PBEsol predicts that hexagonal lithium peroxide (P6_3/mmc, No. 194) (-1.5% [1-100] uniaxial strain) has a me* of 0.90 m_0.